Formula & Symmetry & System & Theory & Remark & Result \\
\hline
gas-phase ligand exchange RuCp2 + AlH3 → RuHCp + AlH2Cp & - & - & ωB97X-D3(BJ) & - & Ru-H distance (new bond in the first product) 1.66 Å; Ru-H Mayer bond order (new bond in the first product) 0.91; Hirshfeld charge on the Ru in the first product 0.30 e; Al-C distance (new bond in the second product) 2.23 Å; Al-C Mayer bond order (new bond in the second product) 1.88; Hirshfeld charge on the Al in the second product 0.40 e \\
gaseous RuH2(CO)2⁻ & - & doublet, anion of: dicarbonyldihydridoruthenium & ωB97X-D3(BJ) & - & Ru-H distance (center to ligand) 1.706 Å; Ru-C distance (center to ligand) 1.880 Å; C-Ru-C angle 99 degrees; smallest C-Ru-H angle 89 degrees; largest C-Ru-H angle 172 degrees; H-Ru-H angle 83 degrees \\
gaseous RuH2(CO)4 & - & - & PBE0-D3(BJ) & - & Ru-H distance (centre to ligand) 1.634 Å; shortest Ru-C distance (centre to ligand) 1.930 Å; longest Ru-C distance (centre to ligand) 1.964 Å; intrinsic atomic orbital charge on the central Ru 0.49 e; Bader charge on the central Ru 0.75 e \\
metathesis reaction RuF5 + BH3 → RuHF4 + BH2F in the gas phase & - & - & ωB97X-D3(BJ) & - & Ru-H distance (new bond in the first product) 1.55 Å; Ru-H Mayer bond order (new bond in the first product) 0.93; Hirshfeld charge on the Ru in the first product 0.88 e; B-F distance (new bond in the second product) 1.32 Å; B-F Mayer bond order (new bond in the second product) 1.21; Hirshfeld charge on the B in the second product 0.26 e \\
RuOF$_4$ + AlH$_3$ → RuH(O)F$_3$ + AlH$_2$F (gas-phase ligand exchange) & - & - & ωB97X-D3(BJ) & a species has a lower, rearranged form & Ru-H distance (new bond in the first product) 1.56 Å; Ru-H Mayer bond order (new bond in the first product) 0.89; Hirshfeld charge on the Ru in the first product 0.88 e \\
aluminum (Al) & Fm-3m & Ru_Al-H_i pair, supercell size: 108 sites & r²SCAN & - & Ru-H distance (in the most stable configuration found) 3.33 Å \\
gaseous RuH2F2 & - & name: difluorodihydridoruthenium & ωB97X-D3(BJ) & - & Ru-H distance (center to ligand) 1.538 Å; Ru-F distance (center to ligand) 1.842 Å; F-Ru-F angle 165 degrees; F-Ru-H angle 96 degrees; H-Ru-H angle 82 degrees \\
gaseous RuH2F⁻ & - & triplet, anion of: fluorodihydridoruthenium & ωB97X-D3(BJ) & - & Ru-H distance (center to ligand) 1.605 Å; Ru-F distance 2.024 Å; smallest F-Ru-H angle 144 degrees; largest F-Ru-H angle 145 degrees; H-Ru-H angle 71 degrees \\
the gas-phase reaction Ru(C2H5)Cp(CO)2 + SiH(OSiH3)3 → RuHCp(CO)2 + Si(OSiH3)3(CH2CH3) & - & second reactant: a molecular model of a hydride; surface modeled: silica & ωB97X-D3(BJ) & - & Ru-H distance (new bond in the first product) 1.58 Å; Ru-H Mayer bond order (new bond in the first product) 0.82; Hirshfeld charge on the Ru in the first product 0.26 e; Si-C distance (new bond in the second product) 1.84 Å; Si-C Mayer bond order (new bond in the second product) 1.16; Hirshfeld charge on the Si at the reaction site in the second product 0.56 e \\
gaseous RuH2⁻ & - & quartet, anion of: ruthenium dihydride & ωB97X-D3(BJ) & - & Ru-H distance (center to ligand) 1.786 Å; H-Ru-H angle 177 degrees \\
gaseous RuHF3⁺ & - & doublet, cation of: trifluorohydridoruthenium & ωB97X-D3(BJ) & - & Ru-H distance 1.532 Å; shortest Ru-F distance (center to ligand) 1.737 Å; longest Ru-F distance (center to ligand) 1.767 Å; smallest F-Ru-F angle 113 degrees; largest F-Ru-F angle 132 degrees; F-Ru-H angle 93 degrees \\